Calculated properties

Formula & Symmetry & Case & Theory & Remark & Result \\
\hline
Li$_2$Ga$_2$SeS$_3$ & C2 & - & DFT-PBEsol & - & B$_0$ 45 GPa \\
MgZnO2 & P-4m2 & (100) surface, 11.3 Å film & DFT-r2SCAN & - & ionisation energy 5.7 eV \\
Zr$_2$PtSi$_2$ & P4/mbm & (100) surface plane, 9.5 Å film & DFT (LDA) & - & electron work function 3.8 eV \\
Au$_3$Sn$_2$Bi$_2$ & C2/m & (110) surface plane, 4.0 Å film & PET-MAD-S 1.6 (machine-learned potential) & - & E$_{surf}$ 0.4 J/m² \\
TiTaAl$_2$C$_4$ & C2/m & (010) surface plane, 6.2 Å film & DFT-r2SCAN & - & theoretical E$_g$ (direct) 0.429 eV \\
CeRuSn & C2/m & (001) surface plane, 19.2 Å film & DFT (LDA) & doubtful: the average over energy may be far from the value at the Fermi level itself, and can even change the other way & DOS near E$_F$ (about ±0.2 eV) 1.197 states/eV per atom \\
TiCrAlC & P$\bar{6}$m2 & (11$\bar{2}$0) surface plane, 4.4 Å film & DFT-PBEsol & - & E$_{surf}$ 2.6 J/m² \\
Cs2BaCd2Te4 & P-1 & I substituting for Te (3-fold site), 1 in 12 & DFT-r2SCAN & doubtful & substitution energy E$_{sub}$ 0.6 eV \\